First-principles data

the In0.1875Ga0.8125As0.5625P0.4375–In0.125Al0.1875Ga0.6875As0.4375P0.5625 heterointerface, coherently strained to (001)-oriented GaAs was studied in HSE06 + spin-orbit coupling, where its conduction-band offset (In0.125Al0.1875Ga0.6875As0.4375P0.5625 minus In0.1875Ga0.8125As0.5625P0.4375) equals 0.240 eV, its valence-band offset (In0.1875Ga0.8125As0.5625P0.4375 minus In0.125Al0.1875Ga0.6875As0.4375P0.5625) equals 0.144 eV, its theoretical E_g(In0.1875Ga0.8125As0.5625P0.4375) equals 1.52 eV and its theoretical E_g(In0.125Al0.1875Ga0.6875As0.4375P0.5625) equals 1.91 eV.
Within a dielectric-dependent hybrid + spin-orbit coupling, the β-Al0.25Ga1.75O3–β-AlGaO3 heterointerface, coherently strained to (010)-oriented β-Ga2O3 is found to have a conduction-band offset (β-AlGaO3 minus β-Al0.25Ga1.75O3) of 0.825 eV, a theoretical E_g(β-Al0.25Ga1.75O3) of 5.24 eV and a theoretical E_g(β-AlGaO3) of 6.12 eV.
Within HSE06 + spin-orbit coupling, the In0.4375Ga0.5625As0.625P0.375–In0.4375Al0.375Ga0.1875P heterointerface, coherently strained to (001)-oriented GaAs0.875P0.125 is found to have a conduction-band offset (In0.4375Al0.375Ga0.1875P minus In0.4375Ga0.5625As0.625P0.375) of 0.293 eV, a valence-band offset (In0.4375Ga0.5625As0.625P0.375 minus In0.4375Al0.375Ga0.1875P) of 0.662 eV, a theoretical E_g(In0.4375Ga0.5625As0.625P0.375) of 1.22 eV and a theoretical E_g(In0.4375Al0.375Ga0.1875P) of 2.17 eV.
Within HSE06 + spin-orbit coupling, Zn0.4375Cd0.5625Se/Hg0.375Zn0.625S0.3125Te0.6875 on Zn0.4375Cd0.5625Se(001) is found to have a conduction-band offset (Hg0.375Zn0.625S0.3125Te0.6875 minus Zn0.4375Cd0.5625Se) of 3e-05 eV, a valence-band offset (Zn0.4375Cd0.5625Se minus Hg0.375Zn0.625S0.3125Te0.6875) of -0.840 eV, a theoretical E_g(Zn0.4375Cd0.5625Se) of 1.69 eV and a theoretical E_g(Hg0.375Zn0.625S0.3125Te0.6875) of 0.849 eV.
Within HSE06 + spin-orbit coupling, the In0.1875Ga0.8125As–AlAs0.25P0.75 heterointerface, coherently strained to (001)-oriented GaAs is found to have a conduction-band offset (AlAs0.25P0.75 minus In0.1875Ga0.8125As) of -0.0560 eV, a valence-band offset (In0.1875Ga0.8125As minus AlAs0.25P0.75) of 0.891 eV, a theoretical E_g(In0.1875Ga0.8125As) of 1.03 eV and a theoretical E_g(AlAs0.25P0.75) of 1.87 eV.
the In0.1875Ga0.8125As0.125Sb0.875–In0.1875Al0.8125As heterointerface, coherently strained to (001)-oriented In0.625Al0.375As was studied in HSE06 + spin-orbit coupling, where its conduction-band offset (In0.1875Al0.8125As minus In0.1875Ga0.8125As0.125Sb0.875) equals 0.0892 eV, its valence-band offset (In0.1875Ga0.8125As0.125Sb0.875 minus In0.1875Al0.8125As) equals 1.12 eV, its theoretical E_g(In0.1875Ga0.8125As0.125Sb0.875) equals 0.469 eV and its theoretical E_g(In0.1875Al0.8125As) equals 1.68 eV.
the Si0.78125Ge0.21875–Si0.3125Ge0.6875 heterointerface, coherently strained to (001)-oriented Si0.75Ge0.25 was studied in HSE06 + spin-orbit coupling, where its conduction-band offset (Si0.3125Ge0.6875 minus Si0.78125Ge0.21875) equals 0.223 eV, its valence-band offset (Si0.78125Ge0.21875 minus Si0.3125Ge0.6875) equals -0.476 eV, its theoretical E_g(Si0.78125Ge0.21875) equals 1.02 eV and its theoretical E_g(Si0.3125Ge0.6875) equals 0.771 eV.
Within HSE06 + spin-orbit coupling, the In0.1875Ga0.8125Sb–In0.25Al0.75As0.3125Sb0.6875 heterointerface, coherently strained to (001)-oriented GaSb is found to have a conduction-band offset (In0.25Al0.75As0.3125Sb0.6875 minus In0.1875Ga0.8125Sb) of 0.465 eV, a valence-band offset (In0.1875Ga0.8125Sb minus In0.25Al0.75As0.3125Sb0.6875) of 0.529 eV, a theoretical E_g(In0.1875Ga0.8125Sb) of 0.425 eV and a theoretical E_g(In0.25Al0.75As0.3125Sb0.6875) of 1.42 eV.
Within HSE06 + spin-orbit coupling, the In0.9375Ga0.0625As–In0.375Al0.625As0.5625P0.4375 heterointerface, coherently strained to (001)-oriented In0.625Al0.375As is found to have a conduction-band offset (In0.375Al0.625As0.5625P0.4375 minus In0.9375Ga0.0625As) of 0.910 eV, a valence-band offset (In0.9375Ga0.0625As minus In0.375Al0.625As0.5625P0.4375) of 0.423 eV, a theoretical E_g(In0.9375Ga0.0625As) of 0.341 eV and a theoretical E_g(In0.375Al0.625As0.5625P0.4375) of 1.67 eV.
Within HSE06 + spin-orbit coupling, the GaSb–AlAs0.5Sb0.5 heterointerface, coherently strained to (001)-oriented AlAs0.25Sb0.75 is found to have a conduction-band offset (AlAs0.5Sb0.5 minus GaSb) of 0.0339 eV, a valence-band offset (GaSb minus AlAs0.5Sb0.5) of 0.732 eV, a theoretical E_g(GaSb) of 0.650 eV and a theoretical E_g(AlAs0.5Sb0.5) of 1.42 eV.
Within HSE06 + spin-orbit coupling, the In0.125Ga0.875As0.625Sb0.375–Al0.5Ga0.5As0.375Sb0.625 heterointerface, coherently strained to (001)-oriented InP is found to have a conduction-band offset (Al0.5Ga0.5As0.375Sb0.625 minus In0.125Ga0.875As0.625Sb0.375) of 0.687 eV, a valence-band offset (In0.125Ga0.875As0.625Sb0.375 minus Al0.5Ga0.5As0.375Sb0.625) of 0.0600 eV, a theoretical E_g(In0.125Ga0.875As0.625Sb0.375) of 0.596 eV and a theoretical E_g(Al0.5Ga0.5As0.375Sb0.625) of 1.34 eV.
Within HSE06 + spin-orbit coupling, the CdSe–Zn0.1875Cd0.375Mg0.4375Se heterointerface, coherently strained to (001)-oriented Zn0.125Cd0.875Se is found to have a conduction-band offset (Zn0.1875Cd0.375Mg0.4375Se minus CdSe) of 0.606 eV, a valence-band offset (CdSe minus Zn0.1875Cd0.375Mg0.4375Se) of 0.281 eV, a theoretical E_g(CdSe) of 1.37 eV and a theoretical E_g(Zn0.1875Cd0.375Mg0.4375Se) of 2.26 eV.
Within HSE06 + spin-orbit coupling, the In0.4375Al0.5625P–ZnSe heterointerface, coherently strained to (110)-oriented Ge (remark: this method failed a lab check: barrier for electrons) is found to have a conduction-band offset (ZnSe minus In0.4375Al0.5625P) of -0.0845 eV.
Si/Si0.96875Ge0.03125 on Si0.75Ge0.25(001) was studied in HSE06 + spin-orbit coupling, where its conduction-band offset (Si0.96875Ge0.03125 minus Si) equals 0.0215 eV, its valence-band offset (Si minus Si0.96875Ge0.03125) equals -0.0123 eV, its theoretical E_g(Si) equals 0.961 eV and its theoretical E_g(Si0.96875Ge0.03125) equals 0.970 eV.
the InAs–Al0.75Ga0.25Sb heterointerface, coherently strained to (001)-oriented AlAs0.25Sb0.75 was studied in HSE06 + spin-orbit coupling, where its conduction-band offset (Al0.75Ga0.25Sb minus InAs) equals 1.28 eV, its valence-band offset (InAs minus Al0.75Ga0.25Sb) equals -0.352 eV, its theoretical E_g(InAs) equals 0.307 eV and its theoretical E_g(Al0.75Ga0.25Sb) equals 1.24 eV.
the InAs–InAs0.625P0.375 heterointerface, coherently strained to (001)-oriented InAs0.75P0.25 was studied in HSE06 + spin-orbit coupling, where its conduction-band offset (InAs0.625P0.375 minus InAs) equals 0.170 eV, its valence-band offset (InAs minus InAs0.625P0.375) equals 0.161 eV, its theoretical E_g(InAs) equals 0.308 eV and its theoretical E_g(InAs0.625P0.375) equals 0.638 eV.
Within HSE06 + spin-orbit coupling, the ZnS0.3125Te0.6875–ZnTe heterointerface, coherently strained to (001)-oriented InP is found to have a conduction-band offset (ZnTe minus ZnS0.3125Te0.6875) of 0.575 eV, a valence-band offset (ZnS0.3125Te0.6875 minus ZnTe) of -0.306 eV, a theoretical E_g(ZnS0.3125Te0.6875) of 1.75 eV and a theoretical E_g(ZnTe) of 2.02 eV.
the Hg0.6875Cd0.3125Te–Hg0.125Cd0.875Te heterointerface, coherently strained to (001)-oriented CdTe was studied in HSE06 + spin-orbit coupling, where its conduction-band offset (Hg0.125Cd0.875Te minus Hg0.6875Cd0.3125Te) equals 0.639 eV, its valence-band offset (Hg0.6875Cd0.3125Te minus Hg0.125Cd0.875Te) equals 0.269 eV, its theoretical E_g(Hg0.6875Cd0.3125Te) equals 0.105 eV and its theoretical E_g(Hg0.125Cd0.875Te) equals 1.01 eV.
the Zn0.125Cd0.875Se–MgSe heterointerface, coherently strained to (001)-oriented Zn0.25Cd0.75Se was studied in HSE06 + spin-orbit coupling, where its conduction-band offset (MgSe minus Zn0.125Cd0.875Se) equals 1.20 eV, its valence-band offset (Zn0.125Cd0.875Se minus MgSe) equals 0.833 eV, its theoretical E_g(Zn0.125Cd0.875Se) equals 1.44 eV and its theoretical E_g(MgSe) equals 3.47 eV.
the AlAs–Al0.0625Ga0.9375As0.1875Sb0.8125 heterointerface, coherently strained to (001)-oriented In0.375Al0.625As was studied in HSE06 + spin-orbit coupling, where its conduction-band offset (Al0.0625Ga0.9375As0.1875Sb0.8125 minus AlAs) equals 0.231 eV, its valence-band offset (AlAs minus Al0.0625Ga0.9375As0.1875Sb0.8125) equals -1.24 eV, its theoretical E_g(AlAs) equals 1.74 eV and its theoretical E_g(Al0.0625Ga0.9375As0.1875Sb0.8125) equals 0.726 eV.
the In0.75Ga0.25As0.4375P0.5625–In0.8125Al0.1875As0.9375P0.0625 heterointerface, coherently strained to (001)-oriented InP was studied in HSE06 + spin-orbit coupling, where its conduction-band offset (In0.8125Al0.1875As0.9375P0.0625 minus In0.75Ga0.25As0.4375P0.5625) equals -0.0281 eV, its valence-band offset (In0.75Ga0.25As0.4375P0.5625 minus In0.8125Al0.1875As0.9375P0.0625) equals -0.170 eV, its theoretical E_g(In0.75Ga0.25As0.4375P0.5625) equals 0.999 eV and its theoretical E_g(In0.8125Al0.1875As0.9375P0.0625) equals 0.801 eV.
the In0.375Ga0.625As0.875Sb0.125–In0.25Al0.75As0.5Sb0.5 heterointerface, coherently strained to (001)-oriented InP was studied in HSE06 + spin-orbit coupling, where its conduction-band offset (In0.25Al0.75As0.5Sb0.5 minus In0.375Ga0.625As0.875Sb0.125) equals 0.909 eV, its valence-band offset (In0.375Ga0.625As0.875Sb0.125 minus In0.25Al0.75As0.5Sb0.5) equals 0.0340 eV, its theoretical E_g(In0.375Ga0.625As0.875Sb0.125) equals 0.502 eV and its theoretical E_g(In0.25Al0.75As0.5Sb0.5) equals 1.44 eV.
In0.8125Al0.1875As/In0.25Al0.75As0.25Sb0.75 on In0.875Al0.125As(001) was studied in HSE06 + spin-orbit coupling, where its conduction-band offset (In0.25Al0.75As0.25Sb0.75 minus In0.8125Al0.1875As) equals 1.10 eV, its valence-band offset (In0.8125Al0.1875As minus In0.25Al0.75As0.25Sb0.75) equals -0.375 eV, its theoretical E_g(In0.8125Al0.1875As) equals 0.676 eV and its theoretical E_g(In0.25Al0.75As0.25Sb0.75) equals 1.40 eV.
the In0.6875Ga0.3125As–In0.625Al0.375As0.25P0.75 heterointerface, coherently strained to (001)-oriented InP was studied in HSE06 + spin-orbit coupling, where its conduction-band offset (In0.625Al0.375As0.25P0.75 minus In0.6875Ga0.3125As) equals 0.784 eV, its valence-band offset (In0.6875Ga0.3125As minus In0.625Al0.375As0.25P0.75) equals 0.470 eV, its theoretical E_g(In0.6875Ga0.3125As) equals 0.477 eV and its theoretical E_g(In0.625Al0.375As0.25P0.75) equals 1.73 eV.